RhAl (space group Pm-3m), I migration by the interstitial mechanism, under 1 bar each of HI and H2, as if the solution stayed dilute and no compound formed
functional: RPBE + harmonic transition-state theory on rescaled r2SCAN geometries and vibrations
remark: not checked against measurements; the small cell strains the interstitial, raising its energy; the small cell strains the saddle, raising its energy
common logarithm of the permeability coefficient in atoms per metre per second at 100 °C: -147.8
common logarithm of the permeability coefficient in atoms per metre per second at 400 °C: -74.5
common logarithm of the permeability coefficient in atoms per metre per second at 800 °C: -40.4

AlN(10-10) fully covered with Al–NH2 and N–H groups (one adsorbate per top-layer Al or N), band of the Al-N stretch of NH2 bonded to Al and Hf (2 modes per cell) at the reacting site after the step N-H* + N-Hf(NH2)3* → (N)2Hf(NH2)2* + NH3 (earlier: HfCl4 binds at N-H and loses Cl as HCl, then NH3 replaces the grafted group's Cl with NH2, releasing HCl (three times)), A_cell = 0.9 nm²
functional: r2SCAN+rVV10
remark: the product may have lower forms
harmonic wave number of the lowest-energy mode in the band: 627 cm⁻¹
ω_harm (highest mode of the band): 661 cm⁻¹

zinc monoxide, complex of magnesium on the zinc site and tin on the zinc site (MgZn–SnZn), charge +1, spin 1/2, about Cs symmetry, nucleus: Sn with 4 O at 2.02 to 2.03 Å, part of the defect and with the most spin
functional: r2SCAN on HSE06 geometries
remark: probably depends on the cell's size
spin density integrated over the atom's Voronoi cell: 0.145 electrons

Cu segregated at the Σ5 (310)[001] symmetric tilt grain boundary in bcc W, one solute per 0.79 nm² of boundary area
functional: r²SCAN
remark: not checked against measurements
surface binding energy of the solute relative to a substitutional site in bulk W, negative for binding, at the most stable site on either fracture surface: -2.25 eV